{"formula": "lanthanum tungsten fluoride (LaWF₆)", "sg": "Fm3̄m, cubic", "case": "at the lattice parameters of ScWF₆", "xc": "GGA-PBEsol", "density of states within about 0.2 eV of the Fermi energy [states/eV per atom]": 1.309}
{"formula": "titanium aluminum tantalum carbide (TiAlTa₂C₄)", "sg": "P2/m, monoclinic", "xc": "rev-vdW-DF2", "density of states within about 0.2 eV of the Fermi energy [states/eV per atom]": 0.207}
{"formula": "CsCl-type PdLi", "sg": "Pm3̄m, cubic", "xc": "GGA-PBEsol", "density of states within about 0.2 eV of the Fermi energy [states/eV per atom]": 0.364, "average band velocity magnitude at EF [10⁵ m/s]": 7.165}
{"formula": "La-Pt-In compound La₄PtIn₃", "sg": "Pmm2, orthorhombic", "case": "at the lattice parameters of La₄NiIn₃", "xc": "LDA", "density of states within about 0.2 eV of the Fermi energy [states/eV per atom]": 1.012}
{"formula": "tin antimonide (Sn₃Sb₂)", "sg": "P3̄m1, trigonal", "xc": "WC", "density of states within about 0.2 eV of the Fermi energy [states/eV per atom]": 0.495}
{"formula": "Mo3AlGa2Sb3", "sg": "Fmm2", "case": "-2.4% biaxial strain in the (100) plane, other dimensions held", "xc": "r²SCAN+SOC", "density of states within about 0.2 eV of the Fermi energy [states/eV per atom]": 0.096, "strain energy per atom [meV per atom]": 26.67, "mean in-plane stress σ∥ (positive = tensile) [GPa]": -11.14}
{"formula": "Y-Pd-Ga-Al compound YPdGa₂Al₄", "sg": "P4/mmm, tetragonal", "xc": "GGA-PBEsol", "density of states within about 0.2 eV of the Fermi energy [states/eV per atom]": 0.190}
{"formula": "Ca-Cd-Al compound CaCdAl₄", "sg": "F4̄3m, cubic", "xc": "GGA-PBEsol", "density of states within about 0.2 eV of the Fermi energy [states/eV per atom]": 0.495, "directionally averaged bare plasma frequency [eV]": 5.970, "bulk resistivity × MFP, directional mean [10⁻¹⁶ Ω m²]": 11.73}
{"formula": "ordered Ti₀.₇₅Zr₀.₂₅", "sg": "P6̄m2, hexagonal", "case": "at the lattice parameters of Sc₃Zr", "xc": "r²SCAN-L", "density of states within about 0.2 eV of the Fermi energy [states/eV per atom]": 1.471, "average band velocity magnitude at EF [10⁵ m/s]": 2.029}
{"formula": "Ti-Au-Ag-Al compound Ti₂AuAgAl₂", "sg": "P6̄m2, hexagonal", "xc": "LDA", "density of states within about 0.2 eV of the Fermi energy [states/eV per atom]": 0.923}
{"formula": "Ta-Ru compound Ta₂Ru", "sg": "P3̄m1, trigonal", "xc": "MS-B86bl", "density of states within about 0.2 eV of the Fermi energy [states/eV per atom]": 0.380}
{"formula": "Mn-Rh-Pt-Al compound MnRhPtAl", "sg": "F4̄3m, cubic", "case": "at the lattice parameters of MnCoPtAl", "xc": "GGA-PBEsol", "density of states within about 0.2 eV of the Fermi energy [states/eV per atom]": 0.485, "average band velocity magnitude at EF [10⁵ m/s]": 4.371, "degree of spin polarisation around EF [%]": -20.15, "highest spin moment of any atom [μB]": 3.613}
{"formula": "ordered Ti₀.₂₅Zr₀.₇₅", "sg": "Pmm2, orthorhombic", "xc": "LDA", "density of states within about 0.2 eV of the Fermi energy [states/eV per atom]": 1.176}
{"formula": "ordered Ba₀.₅Sr₀.₅PtGa", "sg": "P3̄m1, trigonal", "xc": "GGA-PBEsol", "density of states within about 0.2 eV of the Fermi energy [states/eV per atom]": 0.531, "modulus of rigidity (Hill average) [GPa]": 17.44, "VRH Young's modulus [GPa]": 48.09, "second-order elastic constant C11 [GPa]": 119.7, "second-order elastic constant C12 [GPa]": 87.02, "second-order elastic constant C13 [GPa]": 43.13}
{"formula": "WMoN", "sg": "Imma", "xc": "HSEsol", "density of states within about 0.2 eV of the Fermi energy [states/eV per atom]": 0.384}
{"formula": "Ta-Ni compound TaNi", "sg": "P4/nmm, tetragonal", "xc": "SCAN", "density of states within about 0.2 eV of the Fermi energy [states/eV per atom]": 0.518, "average band velocity magnitude at EF [10⁵ m/s]": 4.744}